DFT (PBEsol) gives rokühnite (H4FeO2Cl2) (+3% uniaxial strain along [001]) (remark: doubtful) a calculated band gap of 0.00 eV.
HSE06+D3 gives Si2S3Se in P1, triclinic (Cm order) a calculated band gap of 3.71 eV.
hybrid DFT (HSE06) predicts that Cs2ReCl6 (cesium hexachlororhenate(IV)) in Fm-3m, cubic has a calculated band gap of 3.01 eV.
GW (G0W0@r²SCAN) predicts that Nb5LaK2O15 in P4/mbm, tetragonal has a calculated band gap of 3.21 eV.
hybrid DFT (HSE06) gives Ca4Ni4Cd in C2/m a calculated band gap of 0.00 eV.
r²SCAN+D3(BJ) gives trigonal Se in P3121 (+0.75% shear strain between [0001] and [1-100]) (remark: doubtful: it relaxed to a cell whose proportions differ from the given one's by over 8%) a calculated band gap of 1.08 eV. When unstrained Se (grey (trigonal), P3121) is measured, the band gap is 1.8 eV.
GW (G0W0@HSE06) gives chalcopyrite AGS in I-42d, tetragonal (+0.8% biaxial strain in the (100) plane) a calculated band gap of 2.56 eV. Experiment gives unstrained AgGaS2 (I-42d) a band gap of 2.73 eV.
r²SCAN+D3(BJ) predicts that fcc Kr in Fm-3m has a calculated band gap of 8.05 eV. As measured, Kr (Fm-3m) has a band gap of 11.7 eV (solid, from Wannier series limit, n=2 and 3 lines, optical exciton series).
DFT (PBEsol) predicts that Mg3YTe4 in Cmmm (+3% biaxial strain in the (001) plane) has a calculated band gap of 0.00 eV.
HISS predicts that Pb3GeSe4 in R-3m, rhombohedral has a calculated band gap of 0.23 eV.
GW (G0W0@HSE06) predicts that CS2 (carbon bisulfide) in Cmce, orthorhombic (at 4 GPa) has a calculated band gap of 4.20 eV.
BEEF-vdW gives HgZnMg2Se4 in Cm, monoclinic (-2% uniaxial strain along [100]) a calculated band gap of 1.06 eV.
hybrid DFT (HSE06) gives C12H36Br2P4Tc in I-42m, tetragonal (at 2 GPa) (remark: doubtful: the run may have ended in a false, metastable or unconverged electronic or spin state) a calculated band gap of 0.00 eV.
TASK predicts that MgAl2TiO6 in P-3m1 (remark: doubtful: the gap is so narrow that the bands may be crossed or inverted) has a calculated band gap of 0.07 eV.
AM05 predicts that YAu2Sn2 in P4/nmm (on the lattice of YCu2Sn2) has a calculated band gap of 0.00 eV.
DFT (r2SCAN) predicts that RhCaAs in P213, cubic has a calculated band gap of 0.00 eV.